Simulation summary

rearranged form of amorphous HfO2 with F, then modified (O replaced by 2 F: 3.3 per nm²), recoil ejection of HfF5 from the surface, outward-normal kick to the whole HfF5 group incl. shared ligands, 1 Hf-O, 1 Hf-F and 4 F-Hf bonds to the surface, Hf 2.21 Å below the highest atom, 1.19 nm² cell, 0 K by DFT-r2SCAN (remark: not checked against measurements; a learned potential made the glass) → unrelaxed removal energy of neutral HfF5 (all atoms fixed) 14.56 eV
hydrogen-terminated silicon (110) surface with one H on each topmost atom, recoil ejection of H from the surface, H on top of the slab with 1 H-Si bond to the surface, kicked 25° off the outward normal along a random unobstructed azimuth, 1.25 nm² lateral cell, 0 K by PBEsol on r2SCAN geometries (remark: the same calculation in r2SCAN missed its lab check on differences between elements' cohesive energies) → rigid dissociation energy for loss of neutral H (no atoms relaxed) 3.49 eV